First-principles data

[HSE06] silicon, Sb–C complex (Sb_Si–C_Si), charge 0, spin 1/2, about C3v symmetry, nucleus: Si with 4 Si at 2.34 to 2.36 Å, 6.38 Å from the atom with the most spin, mean of 3 alike (remark: the isotropic part lacks core polarization): weakest principal silicon-29 hyperfine coupling = -9.93 MHz, ²⁹Si hyperfine parameter A_2 (principal values ordered by magnitude) = -11.3 MHz, largest-magnitude principal component of A(²⁹Si) = -14.0 MHz